First-principles data

When a B atom (bonded to 3 F) of gaseous boron trifluoride (BF3) (isolated-molecule calculation) is calculated with r²SCAN+rVV10, the bond length d(B-F) is 1.31 Å.